HSE06 hybrid DFT gives RbSnInBr6 (space group #149) an electron effective mass m* of 0.87 m₀.